We ran HSE06 on the (111) surface of Sc2Ni6B (space group Fm-3m) (4.3 Å film) and found that its E<sub>vac</sub> − E<sub>F</sub> is 4.1 eV.